First-principles data

We ran r2SCAN on a Th2N2S(11-20) slab (#164) (8.0 Å film) and found that its theoretical energy band gap is 1.97 eV.

We ran r2SCAN on a NiCuTe(110) slab (#216) (4.1 Å film) and found that its theoretical energy band gap is 0.00 eV.

When a Sr2TcO4(001) slab (#139) (6.4 Å film) is calculated with PBEsol, the theoretical energy band gap is 0.00 eV.

When a Ge3O4(010) slab (#55) (16.7 Å film) is calculated with r2SCAN, the theoretical energy band gap is 2.06 eV.

When an ordered CdS0.75Se0.25(010) slab (#31) (14.4 Å film) is calculated with HSE06, the theoretical energy band gap is 2.15 eV.

We ran HSE06 on an AuSnSb(001) slab (#198) (13.3 Å film) and found that its theoretical energy band gap is 0.00 eV.

We ran r2SCAN on a hexagonal perovskite BaNiO3(11-20) slab (8.4 Å film) and found that its theoretical energy band gap is 0.99 eV.

We ran r2SCAN on Ni2AuIn4 (#166) and found that its theoretical energy band gap is 0.00 eV.

When PtCu6 (R-3) is calculated with HSEsol, the theoretical energy band gap is 0.00 eV.

We ran PBEsol on the (001) surface of CsLiCl2 (P4/nmm) (9.4 Å film) and found that its theoretical energy band gap is 5.05 eV.

When a Hf2PdCu2(100) slab (#127) (13.6 Å film) is calculated with HSE06, the theoretical energy band gap is 0.00 eV.

When a Ru2Co(11-20) slab (#187) (6.6 Å film) is calculated with HSEsol, the theoretical energy band gap is 0.00 eV.

We ran sX-LDA on the (11-20) surface of Ba2AuO2I (R-3m) (6.5 Å film) and found that its theoretical energy band gap is 2.93 eV.

We ran HSE06+D3(BJ) on a 2D form of FeNiTe (#164) (2 layers) and found that its theoretical energy band gap is 0.00 eV.

We ran PBEsol on a Tl2Se5(010) slab (#12) (12.3 Å film) (remark: doubtful: the gap is so narrow that the bands may be crossed or inverted) and found that its theoretical energy band gap is 0.14 eV.

When Sc3Ru2Co (Cmmm) is calculated with PBEsol, the theoretical energy band gap is 0.00 eV.

When a RuZn2Si(10-10) slab (#194) (3.4 Å film) is calculated with HSE06, the theoretical energy band gap is 0.00 eV.

We ran HSE12 on the (001) surface of CaV2O6 (C2/c) (11.1 Å film) and found that its theoretical energy band gap is 4.77 eV.

We ran r2SCAN+SOC on TiPt4Au4 (#8) and found that its theoretical energy band gap is 0.00 eV.

We ran HSE06 on SrPb2F6 (#71) and found that its theoretical energy band gap is 5.87 eV.

When Sr3Mg2Au3Sn (#38) is calculated with WC, the theoretical energy band gap is 0.00 eV.

We ran rev-vdW-DF2 on Ba2Ag3Se2S2 (#139) and found that its theoretical energy band gap is 0.00 eV.

When K2OsO2F4 (#12) is calculated with mTASK, the theoretical energy band gap is 2.11 eV.

When a RuIr2NiAl4(110) slab (#99) (8.4 Å film) is calculated with HSE06, the theoretical energy band gap is 0.00 eV.